formula, symmetry, case, theory, remark, static εr, expt.
NaAlAsH, P63mc, -, PBEsol, -, 11.2, -
RbLiZnS2, C2/c, "+4.5% biaxial strain in the (100) plane, other dimensions held", PBEsol, -, 12.0, -
ordered AlP0.25As0.5Sb0.25, I-42m, -, PBEsol, doubtful, 12.0, -
CdB2O4, Cccm, uniaxial [100] strain of -0.8%, PBEsol, -, 11.2, -
SrTiF6, R-3m, "-2.25% biaxial strain in the (0001) plane, other dimensions held", SOGGA, -, 15.0, -
GaAl6P4As3, R3m, -, PBEsol, -, 11.3, -
Sr2OBrI, C2/m, -, r2SCAN+D4, -, 6.5, -
InS, Pnnm, "(010) biaxial strain, ε = -4.5%", PBEsol, doubtful: it relaxed to a cell whose proportions differ from the given one's by over 8%, 25.6, -
Cd2MgSeTe2, Cm, -, PBEsol, doubtful, 10.2, -
LaYO4, P1, -, r2SCAN, -, 14.4, -
Sn6SiO8, F-43m, -, r2SCAN, -, 14.3, -
Li3PSe4, Pmn21, -, PBEsol, -, 7.5, -
ordered CuGa0.5Al0.5SeS, P1, -, PBEsol, doubtful, 10.9, -
ordered CaSe0.2S0.6Te0.2, Cm, -, PBEsol, -, 13.4, -
Na2BeS2, Ibam, -, r2SCAN, -, 8.5, -
Ca2HgO2Cl2, C2/m, -, PBEsol, -, 7.6, -
K2UO4, I4/mmm, -, r2SCAN, -, 11.9, -
AgScGeO4, I-4, -, r2SCAN, -, 7.4, -
ZrTiBr8, P2, -, r2SCAN+D3(BJ)-ATM, -, 7.0, -
ilmenite NaNbO3, -, "(0001) plane strained biaxially by +2%, remaining dimensions unchanged", r2SCAN, -, 15.2, unstrained NaNbO3 (Pbcm): static permittivity 600 (single crystal)
ScPb2NbO6, Amm2, -, PBEsol, -, 48.3, -
CdSnTeO6, P312, -, PBEsol, -, 11.5, -
MgCdIn4O8, F-43m, -, PBEsol, -, 10.4, -
CsAg2Cl2I, P21/m, -, PBEsol, -, 7.5, -